When Hf2RuNb2N5 (#160) is calculated with PET-OMat-S (machine-learned potential), the volume is 11.0 Å3/atom. We ran LDA on Cr2As (P4/nmm) (+2% biaxial strain in the (001) plane) and found that its total magnetic moment per atom is 0.00 μ_B/atom. When NbIrCoNi (Pmmm) is calculated with TPSS, the volume is 13.1 Å3/atom. We ran r2SCAN on HgZnS2 (#156) (+3% (11-20) biaxial strain) and found that its unit-cell parameter a is 4.036 Å, its length of lattice vector c is 34.19 Å, its mass density is 5.862 g/cm3, its mean NN distance is 2.439 Å, its smallest first-neighbour distance of mercury is 2.547 Å and its maximum first-shell Hg–neighbour separation r_max is 2.581 Å. When CoRu (#221) is calculated with TPSS, the total magnetic moment per atom is 0.90 μ_B/atom. When CuGaSSe (Cc) (-1.2% biaxial strain in the (100) plane) is calculated with RPBE, the hole effective mass (harmonic mean over directions) is 0.252 mₑ, the energy relative to the unstrained structure is 2.328 meV per atom and the average in-plane stress (tensile positive) is -1.410 GPa. When Co2Al2O5 (#194) is calculated with r2SCAN, the largest local spin magnetic moment μ_spin is 2.610 Bohr magnetons. When Ni3AgIn2 (I4mm) is calculated with SevenNet-0 (machine-learned potential) (remark: without LO-TO splitting), the highest-frequency Γ mode without LO–TO splitting is 208 cm^-1.